Crystal; Case; Method; Remark; Result
reaction BC* → B* + C* on Al/Co-terminated CoAl(110); -; harmonic transition-state theory on optB88-vdW//rev-vdW-DF2; "the same calculation in rev-vdW-DF2 missed its lab check on barriers; the saddle has no imaginary mode on a rigid slab"; "log10 of the forward rate constant in s⁻¹ at 200 °C 4.2; log10 of the forward rate constant in s⁻¹ at 300 °C 5.7; log10 of the forward rate constant in s⁻¹ at 400 °C 6.8; log10 of the reverse rate constant in s⁻¹ at 300 °C, per site at unit coverages 1.3"
reaction ZrI2* + H* → ZrI* + HI* on Si-terminated ZrSi2(021) (axes c < a < b); -; harmonic transition-state theory on r2SCAN+rVV10//rev-vdW-DF2; "the same calculation in rev-vdW-DF2 missed its lab check on barriers; probably too high; only an estimate, as no saddle converged"; "200 °C forward rate constant per site at unit coverages, log10(k/s⁻¹) -12.6; 300 °C forward rate constant per site at unit coverages, log10(k/s⁻¹) -7.9; 400 °C forward rate constant per site at unit coverages, log10(k/s⁻¹) -4.5; log10 of the reverse rate constant in s⁻¹ at 300 °C, per site at unit coverages 10.6"
the reaction CH3OH* + Cl* → CH3O* + HCl* on Mo(110); -; harmonic transition-state theory on rev-vdW-DF2; "this method missed its lab check on barriers; probably too high; no saddle, and the path may rise further"; "200 °C forward rate constant per site at unit coverages, log10(k/s⁻¹) 1.2; 300 °C forward rate constant per site at unit coverages, log10(k/s⁻¹) 3.4; 400 °C forward rate constant per site at unit coverages, log10(k/s⁻¹) 5.0; log10 of the reverse rate constant in s⁻¹ at 300 °C, per site at unit coverages 9.8"
reaction Hf(N(CH3)2)(NH2)* → Hf(HN(CH3)2)(NH)* on Hf/N-terminated HfN(100); -; harmonic transition-state theory on RPBE//rev-vdW-DF2; the program warned about an electronic state; "log10 of the forward rate constant in s⁻¹ at 200 °C -1.5; log10 of the forward rate constant in s⁻¹ at 300 °C 1.2; log10 of the forward rate constant in s⁻¹ at 400 °C 3.1; log₁₀ of the backward rate constant kb (s⁻¹) at 300 °C 5.9"
Me-amd* + HCOOH* → HMe-amd* + HCOO* on the Cu(111) surface; HMe-amd: N,N'-dimethylacetamidine, Me-amd: N,N'-dimethylacetamidinate; harmonic transition-state theory on rev-vdW-DF2; this method missed its lab check on barriers; "200 °C forward rate constant per site at unit coverages, log10(k/s⁻¹) 12.3; 300 °C forward rate constant per site at unit coverages, log10(k/s⁻¹) 12.2; 400 °C forward rate constant per site at unit coverages, log10(k/s⁻¹) 12.0; log10 of the reverse rate constant in s⁻¹ at 300 °C, per site at unit coverages 9.3"
scission of surface-bound CCHCHC(O)CHC into surface-bound CHCHC and CCHCO on Ru(10-15); -; harmonic transition-state theory on RPBE//rev-vdW-DF2; -; "log10 of the forward rate constant in s⁻¹ at 200 °C 10.6; log10 of the forward rate constant in s⁻¹ at 300 °C 11.1; log10 of the forward rate constant in s⁻¹ at 400 °C 11.5; log10 of the reverse rate constant in s⁻¹ at 300 °C, per site at unit coverages 5.3"
*CHCHC(CHC)CHC + *O → *CCHC(CHC)CHC + *OH on Ni(111); -; harmonic transition-state theory on r2SCAN+rVV10//rev-vdW-DF2; the same calculation in rev-vdW-DF2 missed its lab check on barriers; "200 °C forward rate constant per site at unit coverages, log10(k/s⁻¹) 1.2; 300 °C forward rate constant per site at unit coverages, log10(k/s⁻¹) 3.3; 400 °C forward rate constant per site at unit coverages, log10(k/s⁻¹) 4.8; log10 of the reverse rate constant in s⁻¹ at 300 °C, per site at unit coverages 4.4"
the reaction Ni(CH2CHCH2)* + H* → Ni* + CH3CHCH2* on Ni-terminated δ-Ni2Si(100) (axes b < a < c); -; harmonic transition-state theory on r2SCAN+rVV10//rev-vdW-DF2; "the same calculation in rev-vdW-DF2 missed its lab check on barriers; the saddle is only one stage's, and another may be higher; DFT didn't follow the whole path"; "200 °C forward rate constant per site at unit coverages, log10(k/s⁻¹) 8.3; 300 °C forward rate constant per site at unit coverages, log10(k/s⁻¹) 9.1; 400 °C forward rate constant per site at unit coverages, log10(k/s⁻¹) 9.7; log10 of the reverse rate constant in s⁻¹ at 300 °C, per site at unit coverages 9.8"
reaction Ti(N(CH3)2)Cl* → TiCl* + N(CH3)2* on Si-terminated C54-TiSi2(111); -; harmonic transition-state theory on optB88-vdW//rev-vdW-DF2; the same calculation in rev-vdW-DF2 missed its lab check on barriers; "log10 of the forward rate constant in s⁻¹ at 200 °C 11.3; log10 of the forward rate constant in s⁻¹ at 300 °C 11.6; log10 of the forward rate constant in s⁻¹ at 400 °C 11.8; log10 of the reverse rate constant in s⁻¹ at 300 °C, per site at unit coverages 11.9"
reaction TiCpNCl2* → TiCpNCl* + Cl* on N/Ti-terminated TiN(100); -; harmonic transition-state theory on r2SCAN+rVV10//rev-vdW-DF2; the same calculation in rev-vdW-DF2 missed its lab check on barriers; "log10 of the forward rate constant in s⁻¹ at 200 °C 6.0; log10 of the forward rate constant in s⁻¹ at 300 °C 7.0; log10 of the forward rate constant in s⁻¹ at 400 °C 7.8; log10 of the reverse rate constant in s⁻¹ at 300 °C, per site at unit coverages 4.6"
the reaction cyclo[CH(SiI)CHCHCHCH]* → (Cp)* + SiI* on Si-terminated TaSi2(10-12); -; harmonic transition-state theory on optB88-vdW//rev-vdW-DF2; "the same calculation in rev-vdW-DF2 missed its lab check on barriers; only an estimate, as no saddle converged"; "log10 of the forward rate constant in s⁻¹ at 200 °C 7.3; log10 of the forward rate constant in s⁻¹ at 300 °C 8.5; log10 of the forward rate constant in s⁻¹ at 400 °C 9.4; log10 of the reverse rate constant in s⁻¹ at 300 °C, per site at unit coverages 6.9"
reaction Co(tmeda)Cl* → CoCl* + tmeda* on Co/Si-terminated CoSi(100); tmeda: tetramethylethylenediamine; harmonic transition-state theory on RPBE//rev-vdW-DF2; "the barrier may be far too high, as the path may not begin at the reactant's lowest pose; DFT didn't follow the whole path"; "log10 of the forward rate constant in s⁻¹ at 200 °C 6.2; log10 of the forward rate constant in s⁻¹ at 300 °C 7.6; log10 of the forward rate constant in s⁻¹ at 400 °C 8.5; log10 of the reverse rate constant in s⁻¹ at 300 °C, per site at unit coverages 7.4"
NH3* → NH2* + H* on Cp-precovered Rh(111) (1.3 Cp/nm²); 1.57 nm² cell; harmonic transition-state theory on optB88-vdW//rev-vdW-DF2; the same calculation in rev-vdW-DF2 missed its lab check on clean surfaces' barriers; "log10 of the forward rate constant in s⁻¹ at 200 °C 0.8; log10 of the forward rate constant in s⁻¹ at 300 °C 2.9; log10 of the forward rate constant in s⁻¹ at 400 °C 4.4; log10 of the reverse rate constant in s⁻¹ at 300 °C, per site at unit coverages 3.7; base-10 logarithm of the reaction probability per incident gas molecule at 300 °C, if not blocked by the layer -4.6"
surface reaction SiH3N(CH3)2(a) → SiH2N(CH3)2(a) + H(a) on the Si termination of hexagonal MoSi2(10-11); -; harmonic transition-state theory on optB88-vdW//rev-vdW-DF2; the same calculation in rev-vdW-DF2 missed its lab check on barriers; "log10 of the forward rate constant in s⁻¹ at 200 °C 4.9; log10 of the forward rate constant in s⁻¹ at 300 °C 6.0; log10 of the forward rate constant in s⁻¹ at 400 °C 6.7; log10 γ at 300 °C, γ = reaction probability per gas-surface collision -5.4"
C2H5(a) → C2H4(a) + H(a) on the Pt(111) facet; -; harmonic transition-state theory on optB88-vdW//rev-vdW-DF2; the same calculation in rev-vdW-DF2 missed its lab check on barriers; "log10 of the forward rate constant in s⁻¹ at 200 °C 5.7; log10 of the forward rate constant in s⁻¹ at 300 °C 6.9; log10 of the forward rate constant in s⁻¹ at 400 °C 7.7; log10 of the reverse rate constant in s⁻¹ at 300 °C, per site at unit coverages 5.1"
the reaction CC(CF3)O* → CF3CO* + C* on Ir(111); -; harmonic transition-state theory on optB88-vdW//rev-vdW-DF2; the same calculation in rev-vdW-DF2 missed its lab check on barriers; "log10 of the forward rate constant in s⁻¹ at 200 °C 6.4; log10 of the forward rate constant in s⁻¹ at 300 °C 7.5; log10 of the forward rate constant in s⁻¹ at 400 °C 8.4; log10 of the reverse rate constant in s⁻¹ at 300 °C, per site at unit coverages 6.1"
elementary step MoI4(ads) + H(ads) → MoI3(ads) + HI(ads) on the Si-terminated (110) surface of Mo5Si3; -; harmonic transition-state theory on rev-vdW-DF2; "this method missed its lab check on barriers; only an estimate, as no saddle converged"; "200 °C forward rate constant per site at unit coverages, log10(k/s⁻¹) -1.4; 300 °C forward rate constant per site at unit coverages, log10(k/s⁻¹) 1.0; 400 °C forward rate constant per site at unit coverages, log10(k/s⁻¹) 2.8; log10 of the reverse rate constant in s⁻¹ at 300 °C, per site at unit coverages -2.2"
cleavage of adsorbed SiCl3N(C(CH3)(NCH3))(CH3) into surface-bound N,N'-dimethylacetamidinate and SiCl3 on the silicon-terminated (011) face of IrSi (axes chosen so that b < a < c); Me-amd: N,N'-dimethylacetamidinate; harmonic transition-state theory on optB88-vdW//rev-vdW-DF2; "the same calculation in rev-vdW-DF2 missed its lab check on barriers; a lower, chelated state may have been missed; only an estimate, as no saddle converged"; "log10 of the forward rate constant in s⁻¹ at 200 °C 7.1; log10 of the forward rate constant in s⁻¹ at 300 °C 8.1; log10 of the forward rate constant in s⁻¹ at 400 °C 8.8"
CH3CH(a) → CH3C(a) + H(a) on the Co(0001) facet; -; harmonic transition-state theory on optB88-vdW//rev-vdW-DF2; the same calculation in rev-vdW-DF2 missed its lab check on barriers; "log10 of the forward rate constant in s⁻¹ at 200 °C 12.6; log10 of the forward rate constant in s⁻¹ at 300 °C 12.7; log10 of the forward rate constant in s⁻¹ at 400 °C 12.8; log10 of the reverse rate constant in s⁻¹ at 300 °C, per site at unit coverages 6.8"
loss of one I atom from adsorbed AlH2I to the surface, forming AlH2* and I*, on Al-terminated Al3Ti(110); -; harmonic transition-state theory on rev-vdW-DF2; this method missed its lab check on barriers; "log10 of the forward rate constant in s⁻¹ at 200 °C 10.7; log10 of the forward rate constant in s⁻¹ at 300 °C 11.1; log10 of the forward rate constant in s⁻¹ at 400 °C 11.4; log10 of the reverse rate constant in s⁻¹ at 300 °C, per site at unit coverages 11.9; log10 γ at 300 °C, γ = reaction probability per gas-surface collision 0.0"
elementary step CHOH* + * → COH* + H* on θ-CuAl2(001) with Al termination; -; harmonic transition-state theory on rev-vdW-DF2; this method missed its lab check on barriers; "log10 of the forward rate constant in s⁻¹ at 200 °C -3.5; log10 of the forward rate constant in s⁻¹ at 300 °C -0.4; log10 of the forward rate constant in s⁻¹ at 400 °C 1.7; log10 of the reverse rate constant in s⁻¹ at 300 °C, per site at unit coverages 6.5"
the reaction SiCl* → Cl* + Si* on Si-terminated NbSi2(10-12); -; harmonic transition-state theory on rev-vdW-DF2; this method missed its lab check on barriers; "log10 of the forward rate constant in s⁻¹ at 200 °C 5.3; log10 of the forward rate constant in s⁻¹ at 300 °C 6.6; log10 of the forward rate constant in s⁻¹ at 400 °C 7.5; log10 of the reverse rate constant in s⁻¹ at 300 °C, per site at unit coverages 6.1"
reaction Al(acac)* → Al* + acac* on Al/Rh-terminated RhAl(110); acac: acetylacetonate; harmonic transition-state theory on rev-vdW-DF2; "this method missed its lab check on barriers; the saddle has no imaginary mode on a rigid slab; the barrier may be too low, as DFT didn't follow the whole path; DFT didn't follow the whole path"; "log10 of the forward rate constant in s⁻¹ at 200 °C -11.6; log10 of the forward rate constant in s⁻¹ at 300 °C -7.6; log10 of the forward rate constant in s⁻¹ at 400 °C -4.8; log10 of the reverse rate constant in s⁻¹ at 300 °C, per site at unit coverages 6.3"
reaction Ir(EtCp)(cod)* → Ir(cyclo[C(CHCH3)CHCHCHCH])(cod)* + H* on Al/Ir-terminated IrAl(110); cod: 1,5-cyclooctadiene; harmonic transition-state theory on RPBE//rev-vdW-DF2; the reactant is unbound in this method, so this means little; "log10 of the forward rate constant in s⁻¹ at 200 °C 3.6; log10 of the forward rate constant in s⁻¹ at 300 °C 5.2; log10 of the forward rate constant in s⁻¹ at 400 °C 6.3"